| crystal | system | method | remark | result |
|---|---|---|---|---|
| SiH3SiHSiH3 adsorbed on the Si-terminated Mo3Si(110) surface pre-covered by 7.4 Br nm⁻² | 1.35 nm² cell | RPBE//rev-vdW-DF2 | the same calculation in rev-vdW-DF2 missed its lab check on clean surfaces; the layer rearranges into a higher form than its reference, and a lower one may exist | formation energy (reference species: SiH4(g), H2(g)) 2.34 eV |
| cyclo-CCH(O)CH2CH2CCHCHCH adsorbed on Rh(100) | - | optB88-vdW//rev-vdW-DF2 | the same calculation in rev-vdW-DF2 missed its lab check | energy of formation from H2O(g), CH4(g) and H2(g) 6.73 eV |
| CCCHCHCC_ads on iridium (100) | - | rev-vdW-DF2 | this method missed its lab check | formation energy (reference species: CH4(g), H2(g)) 5.81 eV |
| H_i near the SiO2/Al0.25Ga0.75N interfaces (polar faces of Al0.25Ga0.75N) | 2.4 Å into the amorphous SiO2 from interface 1, the metal face, (0001), of Al0.25Ga0.75N against SiO2, bonded to 1 O at charge +1, bonded to 1 Al + 1 Si at charge -1, Fermi level at the VBM of Al0.25Ga0.75N, against H2 molecules | HISS | one site in one model; its depth differs with its charge; not checked against measurements | defect formation energy in charge state -1 3.39 eV |
| CH3O adsorbed on Mo(321) precovered with 3.0 (CH3)3CN per nm² | 1.67 nm² cell | optB88-vdW//rev-vdW-DF2 | the same calculation in rev-vdW-DF2 missed its lab check on clean surfaces; the layer has a lower arrangement that the search missed; the search may have missed a lower arrangement of the layer | energy of formation from CH4(g), H2O(g) and H2(g) -0.76 eV |
| atomic H adsorbed on Al/Co-terminated CoAl(110) precovered with 3.3 I per nm² | 0.91 nm² cell | optB88-vdW//rev-vdW-DF2 | the same calculation in rev-vdW-DF2 missed its lab check on clean surfaces | formation energy referenced to gas-phase H2 -0.77 eV; ΔE_ads relative to the clean surface (positive = weaker adsorption) -0.09 eV |
| surface-bound SiH2F on (210)-oriented HfSi (silicon termination, axial lengths b < c < a) | - | rev-vdW-DF2 | this method missed its lab check | energy of formation from HF(g), SiH4(g) and H2(g) -2.12 eV |
| carbon vacancy near the interface of SiO2 with the two polar faces of 4H-SiC in model 3 | 3.8 Å into the 4H-SiC from interface 1, the Si face, (0001), of 4H-SiC against SiO2, at a site bonded to 4 Si, Fermi level at the VBM of 4H-SiC, against graphite | HISS | one site in one model; not checked against measurements | defect formation energy in charge state +2 1.59 eV; defect formation energy in charge state +1 3.19 eV; defect formation energy in charge state 0 4.97 eV; defect formation energy in charge state -1 8.08 eV; defect formation energy in charge state -2 11.23 eV |
| Ni(CH2CHCH2)Cp adsorbed on Ni-terminated δ-Ni2Si(100) (axes b < a < c) precovered with 7.6 H per nm² | 1.05 nm² cell | optB88-vdW//rev-vdW-DF2 | the same calculation in rev-vdW-DF2 missed its lab check on clean surfaces | formation energy referenced to the Ni(allyl)Cp molecule in the gas phase -1.78 eV |
| tantalum on the aluminum site near the interface of a-Al2O3 on a-InGa3Zn2O8 | 0.1 Å into the amorphous InGa3Zn2O8 from interface 1, at a site bonded to 5 O, Fermi level at the VBM of amorphous InGa3Zn2O8, against bcc Ta and fcc Al | HSE06 | one site in one model; a hybrid's energy for a metal is a doubtful reference; not checked against measurements | defect formation energy in charge state +2 -4.50 eV |
| HfH(NH2)Cl2 adsorbed on the Hf/N termination of HfN(100) | - | rev-vdW-DF2 | this method missed its lab check | ΔE_form (ref. Hf(s), HCl(g), NH3(g), H2(g)) -7.35 eV |
| SiHCl2/TaSi2(10-12) (Si termination, CH3 precoverage 7.9 nm⁻²) | 1.53 nm² cell | RPBE//rev-vdW-DF2 | the same calculation in rev-vdW-DF2 missed its lab check on clean surfaces; the surface itself rearranges; the layer rearranges into a higher form than its reference, and a lower one may exist; an adsorbed state may be short-lived; the layer has a lower arrangement that the search missed | energy of formation from HCl(g), SiH4(g) and H2(g) -0.03 eV; ΔE_ads relative to the clean surface (positive = weaker adsorption) 1.48 eV |
| interstitial Cl in amorphous In-Ga oxide (In:Ga = 1:2) | at a site where it rests at charge -1 as a chloride ion, with Cl bonded to In at 2.56 Å, In at 2.56 Å, In at 2.73 Å, Fermi level at the conduction band minimum, against ½Cl2 | HISS | a learned potential made the glass; not checked against measurements; one site in one model; includes a lasting rearrangement of the glass | formation energy in charge state -1 -1.00 eV |
| Al(N(CH3)2)(EtCp) adsorbed on Al-terminated NiAl(100) | - | RPBE//rev-vdW-DF2 | the same calculation in rev-vdW-DF2 missed its lab check; an adsorbate's ring lies on the surface, and has nearly left its metal | ΔE_form (ref. Al(s), CH4(g), NH3(g), H2(g)) 9.00 eV |
| CH3CHI adsorbed on O-precovered Ru(0001) with 9.8 O atoms per nm² | 1.02 nm² cell | r²SCAN+rVV10//rev-vdW-DF2 | the same calculation in rev-vdW-DF2 missed its lab check on clean surfaces | energy of formation from CH4(g), HI(g) and H2(g) 0.61 eV; ΔE_ads relative to the clean surface (positive = weaker adsorption) -1.32 eV |
| Zr(CH3O) adsorbed on Al-terminated D023-ZrAl3(110) | - | rev-vdW-DF2 | this method missed its lab check | ΔE_form (ref. Zr(s), CH4(g), H2O(g), H2(g)) -0.57 eV |
| CH2NCH2 adsorbed on Al/Cu-terminated η2-CuAl (001) (b < c < a axis convention) | - | r²SCAN+rVV10//rev-vdW-DF2 | the same calculation in rev-vdW-DF2 missed its lab check | energy of formation from CH4(g), NH3(g) and H2(g) 1.90 eV |
| O interstitial near the amorphous HfO2/amorphous SiO2 interface | 2.1 Å into the amorphous HfO2 from interface 2, bonded to 1 Hf + 1 Si at charge 0, bonded to 2 Hf + 1 Si at charge -2, Fermi level at the VBM of amorphous HfO2, against O2 molecules | r²SCAN | one site in one model; its depth differs with its charge; not checked against measurements | defect formation energy in charge state -1 1.56 eV; defect formation energy in charge state -2 2.49 eV |
| chlorine substituting for oxygen in amorphous indium zinc oxide with In:Zn = 1:2 | at an O site originally bonded to Zn at 1.96 Å, Zn at 2.03 Å, In at 2.06 Å, In at 2.46 Å, Fermi level at the conduction band minimum, against ½Cl2 and ½O2 | HSE06 | a learned potential made the glass; not checked against measurements; one site in one model; includes a lasting rearrangement of the glass | formation energy in charge state +1 0.88 eV |
| fluorine substituting for oxygen in amorphous gallium zinc oxide with Ga:Zn = 1:5 | mean over sites, Fermi level at the conduction band minimum, against ½F2 and ½O2 | DD-PBE0 | a learned potential made the glass; not checked against measurements | formation energy in charge state +1 -0.17 eV |
| interstitial O in amorphous In-Ga-Zn oxide (In:Ga:Zn = 3:1:1) | mean over sites, Fermi level at the conduction band minimum, against ½O2 | r²SCAN | a learned potential made the glass; not checked against measurements, and a related check on crystals missed | formation energy in charge state -2 -0.39 eV |
| Cl on O's site in amorphous Ga-Zn oxide (Ga:Zn = 5:1) | at an O site originally bonded to Ga at 1.85 Å, Ga at 1.85 Å, Ga at 1.89 Å, Fermi level at the conduction band minimum, against ½Cl2 and ½O2 | HSE06 | a learned potential made the glass; not checked against measurements; one site in one model; the ion has left its site, so it's more like an interstitial near a neutral vacancy | formation energy in charge state -1 3.17 eV |
| O monovacancy close to the am-SiO2/beta-Ga2O3(010) heterointerface | 1.5 Å into the amorphous SiO2 from interface 1, at a site bonded to 2 Si, Fermi level at the VBM of β-Ga2O3, against O2 molecules | r²SCAN | one site in one model; includes a wider rearrangement of the stack; not checked against measurements | defect formation energy in charge state +2 3.40 eV; defect formation energy in charge state +1 5.40 eV |
| interstitial O near the interface of amorphous HfO2 on amorphous InGaZnO4 | 0.8 Å into the amorphous InGaZnO4 from interface 2, bonded to 1 Hf + 1 In + 1 O at charge +1, bonded to 1 Ga + 2 Hf at charge -2, Fermi level at the VBM of amorphous InGaZnO4, against O2 molecules | HSE06 | one site in one model; includes a wider rearrangement of the stack; the defect moves or rebonds away from this site; its depth differs with its charge; not checked against measurements | defect formation energy in charge state -1 3.86 eV |